GGA-PBEsol gives MoAlGe (P3212) (-1.2% biaxial strain in the (0001) plane) a volume of 14.5 Å3/atom.
GGA-PBE gives LaZn2B (P6222) a volume of 19.0 Å3/atom.
revPBE predicts that a freestanding sheet of ZrPtSe4 has a CBM depth below vacuum of 4.90 eV.
rev-vdW-DF2 gives Na2AlBC2 (P-6m2) a calculated VBM–CBM gap of 0.00 eV.
PBE0 gives Th2N2BrCl (P21/m) (+1.5% biaxial strain in the (001) plane) a calculated VBM–CBM gap of 4.48 eV.
HSE06@PBE gives AlNbO4 (P21/c) a calculated direct band gap of 4.148 eV.
PET-OMAD-S (machine-learned potential) predicts that ordered Sn0.5Ge0.25Si0.25 (R3m) (1 GPa) has a lowest optical phonon frequency at Γ (imaginary shown as negative) of 38.57 1/cm.
PET-OMat-S (machine-learned potential) gives ordered In0.5Ga0.5N (Cm) (uniaxial strain ∥ [001]: +3%) a volume of 14.0 Å3/atom.
GGA-PBEsol predicts that KAgO (I4/mmm) has a G_H of 14.07 GPa, an E_VRH of 36.88 GPa, a c11 of 58.92 GPa, a c12 of 28.17 GPa and a c13 of 15.52 GPa.
r²SCAN gives VIrSi (F-43m) a calculated direct band gap of 1.259 eV.
PBE+D3(BJ) predicts that Sr2CuO2Br2 (I4/mmm) ((100) plane strained biaxially by +2.4%, remaining dimensions unchanged) has a mean nearest-neighbour distance of 2.489 angstrom, a shortest Sr–X distance (X in the first shell) of 2.612 angstrom and a d_max from Sr to its first coordination shell of 2.649 angstrom.
revTPSS gives FeNiB2 (Pmn21) (remark: doubtful) an average DOS within approximately ±0.2 eV of the Fermi level of 0.266 states/eV per atom.
GW (G0W0 from PBE) predicts that rhombohedral KNbO3 (uniaxial strain ∥ [0001]: -1%) has a calculated direct band gap of 4.692 eV.
GGA-PBE gives In4N3As (Amm2) ((010) plane strained biaxially by +1%) a lattice parameter a of 3.746 angstrom, a b of 7.561 angstrom, a unit cell dimension c of 10.91 angstrom, a density ρ of 6.194 g cm⁻³, a mean nearest-neighbour distance of 2.267 angstrom and a shortest As–X distance (X in the first shell) of 2.538 angstrom.
GGA-PBEsol predicts that CrNbN2 (Fd-3m) has an average DOS within approximately ±0.4 eV of the Fermi level of 0.515 states/eV per atom, a spin polarisation near the Fermi level of 14.78 %, a G_H of 119.4 GPa, an E_VRH of 316.5 GPa, a largest atomic spin magnetic moment of 1.912 Bohr magnetons and a ΔE relative to the P4/mmm configuration of 12.80 meV per atom.
r²SCAN gives ScInO3 (R3c) a calculated direct band gap of 3.517 eV.
GGA-PBEsol gives ordered Ge0.125Si0.875 (Amm2) a volume of 20.4 Å3/atom.
GGA-PBE gives PtCoB2 (I-4m2) ((001) plane strained biaxially by +0.5%) an out-of-plane strain normal to (001) of -0.593 %.
rev-vdW-DF2 predicts that CrAlO2Cl2 (Pmm2) has a calculated VBM–CBM gap of 1.04 eV.
GGA-PBE gives Sr5Zr3Si8 (C2) a volume of 23.8 Å3/atom.
PET-OMat-S (machine-learned potential) gives FeTaN2 (P-6m2) (remark: without LO-TO splitting) a maximum zone-center phonon frequency (no LO-TO splitting) of 600 1/cm.
GGA-PBEsol gives Heusler TiCo2Sn (Fm-3m) (1.5 GPa) (remark: doubtful) an average DOS within approximately ±0.2 eV of the Fermi level of 0.361 states/eV per atom.
GGA-PBEsol gives Cr3SnO8 (C2/m) a lattice parameter a of 8.905 angstrom, a b of 5.977 angstrom, a unit cell dimension c of 4.515 angstrom, a density ρ of 5.566 g cm⁻³, a mean nearest-neighbour distance of 1.902 angstrom and a β (conventional cell) of 90.36 deg.
GGA-PBE gives BaSrTi2O6 (Cm) ((001) plane strained biaxially by +1.5%) a volume of 13.0 Å3/atom.